DFT results

formula  case  method  remark  activation barrier from reactants adsorbed at infinite separation [eV]
surface reaction MoO2(CH3)Br* + H* ⟶ MoO2Br* + CH4* on the Mo(110) slab  -  RPBE//rev-vdW-DF2  only an estimate, as no saddle converged  1.58
reaction Ir(EtCp)* + H* → Ir* + EtCpH* on Al/Ir-terminated IrAl(110)  EtCpH: 1-ethylcyclopentadiene  optB88-vdW//rev-vdW-DF2  the same calculation in rev-vdW-DF2 missed its lab check; a much lower path may exist; DFT didn't follow the whole path  2.12
reaction Ru(C6H6)(chd)* + O* → Ru(C6H6)* + cyclo[CH(O)CH2CH2CHCHCH]* on Ru(10-15)  chd: 1,3-cyclohexadiene  rev-vdW-DF2  this method missed its lab check; only an estimate, as no saddle converged  2.01
H transfer from CH3OH* to hfac* to form Hhfac* and CH3O* on the Rh(211) surface  Hhfac: hexafluoroacetylacetone (enol), hfac: hexafluoroacetylacetonate  RPBE//rev-vdW-DF2  -  0.19
conversion of surface-bound cyclo[C(CHCH)CHCHCHCH] to cyclo[C(CHCH)CCHCHCH] by O adatoms, with OH* as co-product, on Ir(211)  -  optB88-vdW//rev-vdW-DF2  the same calculation in rev-vdW-DF2 missed its lab check  1.92
*TiF4 + *AlI3 → *AlFI3 + *TiF3 on Al-terminated Al3Ti(110)  -  r²SCAN+rVV10//rev-vdW-DF2  the same calculation in rev-vdW-DF2 missed its lab check; only an estimate, as no saddle converged; further bonds break past the saddle  2.60
reaction Ni(Me-amd)2* + H* → Ni(Me-amd)* + HMe-amd* on Al/Ni-terminated NiAl(110)  HMe-amd: N,N'-dimethylacetamidine, Me-amd: N,N'-dimethylacetamidinate  RPBE//rev-vdW-DF2  the saddle is only one stage's, and another may be higher; DFT didn't follow the whole path  1.40
surface reaction CH3C(CH3)N* + O* ⟶ CH3C(CH2)N* + OH* on the W(110) slab  -  rev-vdW-DF2  this method missed its lab check  1.31
PtCl2(CO)2_ads + H_ads → PtCl(CO)2_ads + HCl_ads over PtSi(011) with Si termination (cell axes b < a < c)  -  RPBE//rev-vdW-DF2  a pose with a barely broken bond is lower; further bonds break past the saddle  0.73
*NbBr5 + *SiI3 → *NbBr4 + *SiBrI3 on Si-terminated NbSi2(10-12)  -  optB88-vdW//rev-vdW-DF2  the same calculation in rev-vdW-DF2 missed its lab check; further bonds break past the saddle  0.93
the reaction CH3CH2OH* + Cl* → CH3CH2O* + HCl* on Ni(111)  -  RPBE//rev-vdW-DF2  -  1.23
the reaction SiH4* + F* → SiH3* + HF* on Si-terminated MnP-type RhSi(011) (axes b < a < c)  -  r²SCAN+rVV10//rev-vdW-DF2  the same calculation in rev-vdW-DF2 missed its lab check; only an estimate, as no saddle converged  0.95
reaction Co(EtCp)* + H* → Co* + EtCpH* on Co(0001)  EtCpH: 1-ethylcyclopentadiene  RPBE//rev-vdW-DF2  only an estimate, as no saddle converged  2.87
reaction IrCp(CO)2* + H* → Ir(CO)2* + CpH* on Si-terminated IrSi(011) (axes b < a < c)  -  RPBE//rev-vdW-DF2  the saddle is only one stage's, and another may be higher; DFT didn't follow the whole path; an earlier saddle may be higher  0.98
the reaction MoF5* + SiH3* → MoF4* + SiH3F* on Si-terminated Mo3Si(110)  -  r²SCAN+rVV10//rev-vdW-DF2  the same calculation in rev-vdW-DF2 missed its lab check  0.54
the reaction TiI4* + AlCl3* → AlCl3I* + TiI3* on Al-terminated γ-TiAl(110)  -  rev-vdW-DF2  this method missed its lab check; an adsorbed state has a lower form, perhaps behind a barrier; DFT didn't follow the whole path  0.09